{"formula": "Pt2VSe4Te2", "sg": "C2/m", "xc": "r2SCAN+rVV10", "computed band gap [eV]": 0.00}
{"formula": "RbCs3As4H4", "sg": "P1", "xc": "r2SCAN", "computed band gap [eV]": 0.81}
{"formula": "AlB2N3", "sg": "P3m1", "xc": "HSE06", "computed band gap [eV]": 4.41}
{"formula": "AlNiRh2", "sg": "P4/mmm", "xc": "MS2", "computed band gap [eV]": 0.00}
{"formula": "cesium calcium tribromide (CsCaBr3)", "sg": "P4/mbm", "xc": "evGW0@r2SCAN", "computed band gap [eV]": 7.26}
{"formula": "Cd2MgBeSe4", "sg": "P-42m", "xc": "r2SCAN+D3(BJ)", "computed band gap [eV]": 2.09}
{"formula": "dipotassium sulfite (K2SO3)", "sg": "P-3m1", "xc": "evGW0@PBEsol", "computed band gap [eV]": 7.95}
{"formula": "ZrHfSeTe3", "sg": "Cm", "xc": "HSE06+D3(BJ)", "computed band gap [eV]": 0.00}
{"formula": "CdLaO2Br", "sg": "I4mm", "xc": "rSCAN", "computed band gap [eV]": 1.72}
{"formula": "V4N", "sg": "Cmmm", "xc": "MS-PBEl", "computed band gap [eV]": 0.00}
{"formula": "Ba2HFI2", "sg": "P-4m2", "case": "on the lattice of Ba2HFBr2", "xc": "DD-r2SCANH", "computed band gap [eV]": 5.23}
{"formula": "Ba2RuAlO6", "sg": "Fm-3m", "case": "+4.5% shear strain between [110] and [001]", "xc": "PBEsol", "remark": "not the ground state", "computed band gap [eV]": 0.00}